First-principles data

At the r²SCAN+rVV10 level, the (21-30) 180° domain wall in wurtzite ZnO (array of kinks spaced 2.5 cells apart on an IDB*, wall moves as the kinks move, -4% equibiaxial strain in the (0001) plane) shows a d_mean(Zn) inside a domain of 1.943 angstrom, an average zinc bond length at the domain wall of 1.937 angstrom and an avg. Zn bond length, DW migration TS of 1.934 angstrom.